DFT results

PBEsol ΔSCF on r2SCAN+rVV10 geometries predicts that a surface Ga atom (bonded to 3 N, and to O of the adsorbate; 0.1 Å below the adsorbate-free surface's top heavy atom) beside intact adsorbed hexafluoroacetylacetone (enol) on pristine GaN (10-10) facet (areal coverage of 1.01 per square nanometer) (remark: its lab check passed, but had no case like this; at best metastable, as a reacted form is lower) has an EB(Ga 2p3/2) − EB(substrate Ga 2p3/2) of 0.41 eV.
r2SCAN ΔSCF on r2SCAN+rVV10 geometries predicts that a surface Ga atom (bonded to 3 O, and to F of the adsorbate; 0.3 Å below the adsorbate-free surface's top heavy atom; one of 2 alike) beside reacted SiF4 (split into F3Si (on Ga and O) and F (on Ga)) on bare β-Ga2O3(010) (coverage 0.73 per nm²) (remark: its lab check passed, but had no case like this; the surface is metastable, as it has a lower form; other products may be lower) has an EB(Ga 2p3/2) − EB(substrate Ga 2p3/2) of 0.50 eV, an initial-state contribution to the Ga 2p3/2 core-level shift relative to the substrate peak of 0.42 eV and a final-state (screening) contribution to the Ga 2p3/2 binding energy shift from the substrate line of 0.08 eV.